DFT results

Task: estimate the PBEsol result for kappa-phase Hf9W4S (+2% biaxial strain parallel to (0001)).
Answer: out-of-plane strain normal to (0001) -1.569 %

Task: estimate the PET-OMat-S (machine-learned potential) result for PtMg2 (Fm-3m, no. 225).
Answer: Voigt–Reuss–Hill shear modulus 19.64 GPa, modulus of elasticity (Hill average) 54.14 GPa, elastic constant C11 104.9 GPa, elastic constant C12 58.80 GPa and elastic constant C44 17.64 GPa

Q: What does revPBE give for Pb2HfSnO6 (Fm-3m, no. 225)?
A: The heat of formation is -1.82 eV atom⁻¹.

Q: What does vdW-DF-cx give for Ru3Rh2Al5 (P4/mmm, no. 123) (+1% biaxial strain parallel to (100)) (remark: doubtful: it includes the strain energy of another functional's geometry)?
A: The elastic strain energy is 1.652 meV/atom.